Task: estimate the DFT-PBEsol result for ordered Cs0.5Rb0.5CaAs [P4mm, No. 99].
Answer: bulk modulus K 22 GPa